Computed values

RPBE predicts that Zn at the (11-24)[1-100] symmetric tilt grain boundary in hcp Ru (one solute atom per 0.65 nm²) (remark: the same calculation in r2SCAN missed its lab check) has a ΔE_seg for the most stable segregation site, bulk Ru substitutional reference (negative = attractive) of -0.74 eV.